DFT results

Si, antimony–vacancy pair, net spin moment: 0 μB for charge +1, 1 μB for charge 0
functional: DFT (r2SCAN)
remark: the spin is unsure; other motions may carry the capture; such barriers missed their lab check, and real ones can be far lower
Marcus capture barrier (electron capture at charge +1): 1.51 eV

α-quartz SiO2 [P3221], iron interstitial defect, μ_tot(q = +1) = 3 μB, μ_tot(q = 0) = 4 μB, q = 0 in a metastable atomic configuration
functional: DFT (r2SCAN)
remark: the carrier changes its orbital on the way; from an extrapolated curve; such barriers missed their lab check, and real ones can be far lower
Marcus capture barrier (electron capture at charge +1): 0.20 eV
Marcus capture barrier (hole capture at charge 0): 1.15 eV